Ni on Si's site in CoSi2 in Fm-3m (rich limits set by the pure elements or spontaneous vacancies, ignoring other compounds) was studied in PBEsol on r2SCAN geometries (remark: not checked against measurements), where its defect formation energy of dissolved Ni, Co-rich chemical potentials, bulk Ni reference equals 0.41 eV and its defect formation energy of dissolved Ni, Si-rich chemical potentials, bulk Ni reference equals 1.27 eV. A Zn atom (neighbours O at 1.96, 2.00 and 2.03 Å; H at 1.66 Å; nearest metal Zn at 3.04 Å; 1.66 Å from the defect) at interstitial H (charge -1; as H on metal; nearest metals Zn at 1.7 Å, Zn at 1.7 Å, Ga at 2.8 Å, Ga at 3.0 Å and Ga at 3.4 Å) in amorphous In-Ga-Zn oxide (In:Ga:Zn = 1:3:2) was studied in DFT (r2SCAN) (remark: not checked against measurements; a learned potential made the glass; usually not the lowest form at this charge; without the cell's charged background, about 0.2 eV higher per unit of positive charge; with the core hole its sign may differ), where its initial-state Zn 1s core-level shift (CLS) from the mean Zn binding energy in the defect-free film equals 0.62 eV and its initial-state Zn 1s core-level binding energy shift relative to the same atom in the defect-free structure equals 0.56 eV. The band of the antisymmetric deformation of CH3 bonded to Si (6 modes per cell) at the reacting site after the step O-H* + SiMe3(NMe2) → O-SiMe3* + HNMe2 on hydroxylated α-Al2O3(0001) (15.3 bridging OH/nm²) (in-plane cell area of 1.4 nm²) was studied in r2SCAN+rVV10 (remark: such values missed their lab check in r2SCAN+rVV10; the product may have lower forms), where its ω_harm (intensity-weighted mean) equals 1475 1/cm and its harmonic band position after H → D exchange equals 1065 1/cm. Within DFT (r2SCAN), Al diffusion via vacancies in tetragonal MoSi2 in I4/mmm (on the Si sublattice, in a pair with one Si vacancy) is found to have a Bader charge on Al at the saddle point of 1.93 e, a μ(Al) at the transition state of 0.0 Bohr magnetons, a defect relaxation volume in the saddle-point configuration of 1.5 Å³, a shortest Al–Si separation in the transition-state geometry of 2.57 angstrom and a shortest Al–Mo separation in the transition-state geometry of 2.65 angstrom. Within DFT (r2SCAN), an O atom (bonded to 3 Ga; 3.07 Å from the defect) at interstitial H (charge -1; as a hydroxyl; nearest metals Ga at 2.5 Å, Ga at 2.6 Å, Ga at 2.6 Å, Ga at 2.7 Å and Ga at 3.0 Å) in a-Ga2O3 (remark: not checked against measurements; a learned potential made the glass; metals trap two of the electrons, and in HSE06 such forms are almost never as stable as charge +1; without the cell's charged background, about 0.2 eV higher per unit of positive charge; with the core hole its sign may differ) is found to have an initial-state O 1s core-level shift (CLS) from the mean O binding energy in the defect-free film of 0.09 eV and an initial-state O 1s core-level binding energy shift relative to the same atom in the defect-free structure of -0.13 eV. the transition state of the gas-phase ligand exchange TiI4 + Al(N(CH3)2)3 → Ti(N(CH3)2)I3 + Al(N(CH3)2)2I (singlet reaction channel) was studied in ωB97X-D3(BJ), where its length of the breaking Ti–I bond equals 2.51 angstrom, its Mayer bond order of the breaking Ti–I bond equals 1.18, its length of the breaking Al–N bond equals 1.80 angstrom, its Mayer bond order of the breaking Al–N bond equals 1.06, its r_Ti–N (forming bond) equals 3.63 angstrom and its MBO(Ti···N) for the bond being formed equals 0.05. the ligand-exchange equilibrium [Pb(H2O)6]²⁺ + C6H5N3 ⇌ [Pb(C6H5N3)(H2O)4]²⁺ + 2 H2O in water (ligand, in any protonation state: benzotriazole) was studied in LC-ωPBE-D3(BJ)/SMD//B3LYP-D4 with no outer waters (remark: the same calculation in ωB97M-V/SMD missed its lab check; the method's mean absolute error on like measurements is 8.8 log units), where its log K for binding at 25 °C equals 0.0. Within LAK on r2SCAN geometries, a Ga atom (bonded to 5 O at 1.87 to 2.02 Å) in gallium zinc oxide (amorphous, 2 Ga per 1 Zn) (quenched sample no. 2, free of defects) (remark: such values missed their lab check; a learned potential made the glass) is found to have a ⁷¹Ga quadrupole coupling C_Q (eQV_zz/h) of -10.1 MHz. the gas-phase dissociative ionization e⁻ + GeCl(OMe) → GeCl + OCH3⁺ (rearranged) + 2 e⁻ was studied in r2SCAN-D4//ωB97X-D3(BJ) (remark: not checked against measurements), where its 0 K thermochemical limit for the reaction equals 11.21 eV. the reaction Rh(CH2CHCHCH2)Cp(g) + 1/2 CH3CH(CH3)OH(g) → Rh(s) + CpH(g) + 1/2 CH3C(CH2)OH(g) + CH2CHCHCH2(g) was studied in CCSD(T) with measured sublimation enthalpies, where its heat of reaction at 298 K (ΔH) equals 0.53 eV. Within harmonic transition-state theory on rev-vdW-DF2, AlCl3* + CoCl2* → AlCl4* + CoCl* on CoAl(110) (Al/Co termination) (remark: this method missed its lab check on barriers; a bond is so stretched that an adsorbate may be little more than its pieces; the program warned about an electronic state; only an estimate, as no saddle converged) is found to have a log10 of the backward rate constant in site⁻¹ s⁻¹ at 300 °C and unit coverages of -2.6. Within binary-encounter-Bethe (BEB) theory on Hartree-Fock orbitals with an ωB97M-V threshold, gaseous SnFCl (name: chlorofluorotin) (remark: not checked against measurements) is found to have an electron-impact total ionization cross section (TICS) at 100 eV of 7.32 Å², an electron-impact total ionization cross section (TICS) at 200 eV of 5.80 Å², an electron-impact total ionization cross section (TICS) at 500 eV of 3.41 Å² and an electron-impact total ionization cross section (TICS) at 1000 eV of 2.07 Å².